DFT results

diamond cubic Si (space group Fd-3m), Rh on Si's site, charge -1 by r²SCAN (remark: rough, as its electronic state depends on the k-points; its structure depends on the supercell's size) → on-site IFC of Rh (softest axis) 13.4 eV/Å², intermediate principal on-site spring constant k_mid of rhodium 14.1 eV/Å², on-site spring constant k_max of rhodium in the direction of greatest stiffness 20.2 eV/Å²